DFT results

- CoHfSi [Pnma, No. 62]: r²SCAN states at the Fermi level 0.40 per eV per atom
- Sn$_{6}$PdY$_{2}$ [Cmmm, No. 65]: r²SCAN colour CIELAB (L*) 81, colour CIELAB (a*) 1, colour CIELAB (b*) 3, colour CIELAB (C*) 3
- Ba$_{12}$As$_{5}$N$_{2}$ [C2/m, No. 12]: r2SCAN+rVV10 mean Bader charge (Ba) 1.14 e, mean Bader charge (As) -1.95 e, mean Bader charge (N) -1.86 e
- EuRbFr$_{2}$F$_{6}$ [Fm-3m, No. 225]: r²SCAN sizes of spin moments (with spin-orbit coupling, Eu) 5.84 μB, net spin moment (with spin-orbit coupling) 5.97 μB per formula unit
- Nb$_{2}$CrO$_{6}$ [C2/m, No. 12]: r2SCAN+U hole mass (along b) 13 m_e, hole mass (along a) 30 m_e
- LiNbO3-type magnesium metastannate: r²SCAN electron density of states mass 0.33 m_e, effective density of conduction states at 300 K 4.7e+18 per cm³, distance to the next conduction band 3.85 eV, hole mass 3.0 m_e, hole density of states mass 9.3 m_e, effective density of valence states at 300 K 7.2e+20 per cm³
- ZnRu$_{2}$Mg [P4mm, No. 99]: r²SCAN bulk modulus 134 GPa
- NaCsAsH [P3m1, No. 156]: r2SCAN+rVV10 shifted to the HSE06 gap refractive index at long wavelengths 2.15, electronic permittivity 4.64, refractive index at 589 nm 2.44, birefringence at long wavelengths 0.082, birefringence at 589 nm 0.245, onset of direct absorption at 1 per μm 1.89 eV